Calculated properties

Task: estimate the r2SCAN result for a Ga atom (neighbours O at 1.84, 1.85 and 1.87 Å; H at 1.65 Å; nearest metal Zn at 3.17 Å; 1.65 Å from the defect) at an O vacancy holding two H (charge +2; as one H on metal and a hydroxyl; the missing O was bonded to 1 In, 1 Ga and 2 Zn; nearest metals Ga at 1.8 Å, In at 2.1 Å, Zn at 2.4 Å, Zn at 2.5 Å and In at 3.5 Å) in melt-quenched amorphous InGaZnO4 (quench rate 270 K/ps) (remark: not checked against measurements; a learned potential made the glass; without the cell's charged background, about 0.2 eV higher per unit of positive charge; with the core hole its sign may differ).
Answer: initial-state Ga 1s binding-energy shift (relative to its element's mean in the defect-free film) 0.77 eV and initial-state Ga 1s binding-energy shift (relative to the same atom without the defect) 0.60 eV

Task: estimate the r2SCAN result for a Ga atom (bonded to 4 O; 2.99 Å from the defect) at an O vacancy holding two H (charge 0; as two H on metals; the missing O was bonded to 2 In, 1 Ga and 1 Zn; nearest metals Ga at 2.0 Å, In at 2.4 Å, Zn at 2.4 Å, In at 2.5 Å and In at 3.2 Å) in amorphous In-Ga-Zn oxide (In:Ga:Zn = 4:1:1) (remark: not checked against measurements; a learned potential made the glass; with the core hole its sign may differ).
Answer: initial-state Ga 1s binding-energy shift (relative to its element's mean in the defect-free film) 0.10 eV and initial-state Ga 1s binding-energy shift (relative to the same atom without the defect) 0.08 eV

Q: What does r2SCAN give for a Ga atom (bonded to 4 O; 3.55 Å from the defect) at an O vacancy holding one H (charge -1; as H on metal; the missing O was bonded to 1 In, 1 Ga and 2 Zn; nearest metals Ga at 1.9 Å, Zn at 2.0 Å, Zn at 2.3 Å, In at 2.9 Å and Zn at 3.5 Å) in amorphous In-Ga-Zn-O (In:Ga:Zn = 1:3:6) (remark: not checked against measurements; a learned potential made the glass; it may ionize in a larger cell; metals trap two of the electrons, and in HSE06 such forms are almost never as stable as charge +1; without the cell's charged background, about 0.2 eV higher per unit of positive charge; with the core hole its sign may differ)?
A: The initial-state Ga 1s binding-energy shift (relative to its element's mean in the defect-free film) is 0.35 eV and the initial-state Ga 1s binding-energy shift (relative to the same atom without the defect) is 0.08 eV.

Task: estimate the r2SCAN result for a Ga atom (bonded to 4 O; 2.31 Å from the defect) at interstitial H (charge -1; as a hydroxyl; nearest metals Ga at 2.3 Å, In at 2.5 Å, In at 2.8 Å, In at 3.1 Å and In at 3.4 Å) in amorphous indium gallium oxide with an atomic In:Ga ratio of 1:1 (remark: not checked against measurements; a learned potential made the glass; metals trap two of the electrons, and in HSE06 such forms are almost never as stable as charge +1; includes a lasting rearrangement of the glass; without the cell's charged background, about 0.2 eV higher per unit of positive charge; with the core hole its sign may differ).
Answer: initial-state Ga 1s binding-energy shift (relative to its element's mean in the defect-free film) 0.16 eV and initial-state Ga 1s binding-energy shift (relative to the same atom without the defect) 0.32 eV

Q: What does r2SCAN give for a Ga atom (bonded to 4 O and 1 H; to 5 O without the defect; 1.80 Å from the defect) at an O vacancy holding two H (charge 0; as two H on metals; the missing O was bonded to 4 Ga; nearest metals Ga at 1.8 Å, Ga at 2.1 Å, Ga at 2.2 Å, Ga at 2.3 Å and Ga at 3.2 Å) in amorphous Ga2O3 (a-Ga2O3) (remark: not checked against measurements; a learned potential made the glass; with the core hole its sign may differ)?
A: The initial-state Ga 1s binding-energy shift (relative to its element's mean in the defect-free film) is 0.15 eV and the initial-state Ga 1s binding-energy shift (relative to the same atom without the defect) is 0.07 eV.

Q: What does r2SCAN give for a Ga atom (bonded to 5 O; 2.61 Å from the defect) at an O vacancy holding two H (charge +2; as one H on metal and a hydroxyl; the missing O was bonded to 3 Ga; nearest metals Ga at 2.0 Å, Ga at 2.2 Å, Ga at 2.6 Å, Ga at 3.2 Å and Ga at 3.4 Å) in amorphous In-Ga oxide (In:Ga = 1:5) (remark: not checked against measurements; a learned potential made the glass; without the cell's charged background, about 0.2 eV higher per unit of positive charge; with the core hole its sign may differ)?
A: The initial-state Ga 1s binding-energy shift (relative to its element's mean in the defect-free film) is -0.06 eV and the initial-state Ga 1s binding-energy shift (relative to the same atom without the defect) is 0.08 eV.

Task: estimate the r2SCAN result for a Ga atom (bonded to 4 O; 3.86 Å from the defect) at an O vacancy (charge +2; the missing O was bonded to 3 In; nearest metals In at 2.3 Å, In at 2.4 Å, In at 2.7 Å, Ga at 3.0 Å and Zn at 3.1 Å) in amorphous In-Ga-Zn-O (In:Ga:Zn = 4:2:3) (remark: not checked against measurements; a learned potential made the glass; includes a lasting rearrangement of the glass; without the cell's charged background, about 0.2 eV higher per unit of positive charge; with the core hole its sign may differ).
Answer: initial-state Ga 1s binding-energy shift (relative to its element's mean in the defect-free film) 0.54 eV and initial-state Ga 1s binding-energy shift (relative to the same atom without the defect) 0.44 eV

Q: What does r2SCAN give for a Ga atom (bonded to 4 O; 3.21 Å from the defect) at an O vacancy holding two H (charge 0; as two H on metals; the missing O was bonded to 1 In, 1 Ga and 2 Zn; nearest metals Ga at 1.9 Å, Zn at 2.1 Å, Zn at 2.1 Å, In at 2.4 Å and Zn at 3.3 Å) in amorphous In-Ga-Zn-O (In:Ga:Zn = 2:1:3) (remark: not checked against measurements; a learned potential made the glass; with the core hole its sign may differ)?
A: The initial-state Ga 1s binding-energy shift (relative to its element's mean in the defect-free film) is 0.18 eV and the initial-state Ga 1s binding-energy shift (relative to the same atom without the defect) is -0.02 eV.

Task: estimate the r2SCAN result for a Ga atom (bonded to 4 O; 3.94 Å from the defect) at interstitial H (charge +1; as a hydroxyl; nearest metals Ga at 2.4 Å, In at 2.4 Å, Zn at 2.5 Å, Ga at 2.6 Å and Ga at 2.9 Å) in amorphous In-Ga-Zn-O (In:Ga:Zn = 2:3:1) (remark: not checked against measurements; a learned potential made the glass; without the cell's charged background, about 0.2 eV higher per unit of positive charge; with the core hole its sign may differ).
Answer: initial-state Ga 1s binding-energy shift (relative to its element's mean in the defect-free film) -0.17 eV and initial-state Ga 1s binding-energy shift (relative to the same atom without the defect) 0.15 eV

Task: estimate the r2SCAN result for a Ga atom (bonded to 4 O; 3.88 Å from the defect) at interstitial H (charge -1; as a hydroxyl; nearest metals Zn at 2.4 Å, Zn at 2.4 Å, Ga at 3.1 Å, In at 3.4 Å and Ga at 3.4 Å) in amorphous In-Ga-Zn-O (In:Ga:Zn = 1:1:4) (remark: not checked against measurements; a learned potential made the glass; metals trap two of the electrons, and in HSE06 such forms are almost never as stable as charge +1; without the cell's charged background, about 0.2 eV higher per unit of positive charge; with the core hole its sign may differ).
Answer: initial-state Ga 1s binding-energy shift (relative to its element's mean in the defect-free film) -0.13 eV and initial-state Ga 1s binding-energy shift (relative to the same atom without the defect) 0.10 eV

Task: estimate the r2SCAN result for a Ga atom (bonded to 5 O; 3.18 Å from the defect) at an O vacancy holding two H (charge +2; as one H on metal and a hydroxyl; the missing O was bonded to 3 Ga; nearest metals Ga at 1.8 Å, Ga at 2.4 Å, Ga at 2.8 Å, Ga at 2.9 Å and Ga at 3.1 Å) in amorphous In-Ga-Zn-O (In:Ga:Zn = 1:4:1) (remark: not checked against measurements; a learned potential made the glass; without the cell's charged background, about 0.2 eV higher per unit of positive charge; with the core hole its sign may differ).
Answer: initial-state Ga 1s binding-energy shift (relative to its element's mean in the defect-free film) 0.20 eV and initial-state Ga 1s binding-energy shift (relative to the same atom without the defect) 0.12 eV

Q: What does r2SCAN give for a Ga atom (neighbours O at 1.83, 1.83 and 1.85 Å; H at 1.64 Å; nearest metal In at 3.09 Å; 1.64 Å from the defect) at an O vacancy holding one H (charge +1; as H on metal; the missing O was bonded to 1 In, 1 Ga and 1 Zn; nearest metals Ga at 1.7 Å, Zn at 1.9 Å, In at 2.9 Å, Zn at 3.5 Å and Ga at 3.5 Å) in amorphous In-Ga-Zn oxide (In:Ga:Zn = 1:2:1) (remark: not checked against measurements; a learned potential made the glass; includes a lasting rearrangement of the glass; without the cell's charged background, about 0.2 eV higher per unit of positive charge; with the core hole its sign may differ)?
A: The initial-state Ga 1s binding-energy shift (relative to its element's mean in the defect-free film) is 0.16 eV and the initial-state Ga 1s binding-energy shift (relative to the same atom without the defect) is 0.59 eV.

Task: estimate the r2SCAN result for a Ga atom (bonded to 4 O and 1 H; to 4 O without the defect; 1.78 Å from the defect) at an O vacancy holding two H (charge +2; as one H on metal and a hydroxyl; the missing O was bonded to 2 Ga and 1 Zn; nearest metals Ga at 1.8 Å, Ga at 1.9 Å, Zn at 2.1 Å, Ga at 2.5 Å and Ga at 3.7 Å) in amorphous In-Ga-Zn-O (In:Ga:Zn = 2:1:1) (remark: not checked against measurements; a learned potential made the glass; without the cell's charged background, about 0.2 eV higher per unit of positive charge; with the core hole its sign may differ).
Answer: initial-state Ga 1s binding-energy shift (relative to its element's mean in the defect-free film) 0.64 eV and initial-state Ga 1s binding-energy shift (relative to the same atom without the defect) 0.35 eV

Q: What does r2SCAN give for a Ga atom (bonded to 5 O; 3.04 Å from the defect) at interstitial H (charge +1; as a hydroxyl; nearest metals Zn at 2.3 Å, Zn at 2.5 Å, In at 2.7 Å, Ga at 2.9 Å and Ga at 3.0 Å) in amorphous In-Ga-Zn-O (In:Ga:Zn = 2:2:1) (remark: not checked against measurements; a learned potential made the glass; includes a lasting rearrangement of the glass; without the cell's charged background, about 0.2 eV higher per unit of positive charge; with the core hole its sign may differ)?
A: The initial-state Ga 1s binding-energy shift (relative to its element's mean in the defect-free film) is 0.41 eV and the initial-state Ga 1s binding-energy shift (relative to the same atom without the defect) is 0.40 eV.

Q: What does r2SCAN give for a Ga atom (with a share of the trapped electrons; neighbours O at 1.86, 1.90 and 1.92 Å; nearest metal In at 2.59 Å; 2.45 Å from the defect) at interstitial H (charge -1; as a hydroxyl; nearest metals Zn at 2.3 Å, Ga at 2.5 Å, Ga at 2.5 Å, Zn at 2.6 Å and Zn at 2.8 Å) in amorphous In-Ga-Zn oxide (In:Ga:Zn = 2:1:2) (remark: not checked against measurements; a learned potential made the glass; metals trap two of the electrons, and in HSE06 such forms are almost never as stable as charge +1; without the cell's charged background, about 0.2 eV higher per unit of positive charge; with the core hole its sign may differ)?
A: The initial-state Ga 1s binding-energy shift (relative to its element's mean in the defect-free film) is 0.34 eV and the initial-state Ga 1s binding-energy shift (relative to the same atom without the defect) is 0.14 eV.

Task: estimate the r2SCAN result for a Ga atom (bonded to 4 O; 3.50 Å from the defect) at an O vacancy holding two H (charge +2; as one H on metal and a hydroxyl; the missing O was bonded to 2 In and 1 Ga; nearest metals Ga at 1.8 Å, In at 2.2 Å, In at 2.4 Å, Ga at 3.4 Å and Zn at 3.5 Å) in amorphous In-Ga-Zn oxide (In:Ga:Zn = 3:1:2) (remark: not checked against measurements; a learned potential made the glass; without the cell's charged background, about 0.2 eV higher per unit of positive charge; with the core hole its sign may differ).
Answer: initial-state Ga 1s binding-energy shift (relative to its element's mean in the defect-free film) 0.31 eV and initial-state Ga 1s binding-energy shift (relative to the same atom without the defect) 0.14 eV

Task: estimate the r2SCAN result for a Ga atom (neighbours O at 1.80, 1.88, 1.88 and 1.90 Å; nearest metal Zn at 3.04 Å) in amorphous gallium zinc oxide with an atomic Ga:Zn ratio of 2:1 (quenched, defect-free, sample ID 2) (remark: not checked against measurements; a learned potential made the glass).
Answer: initial-state Ga 1s binding-energy shift (relative to its element's mean in the defect-free film) -0.18 eV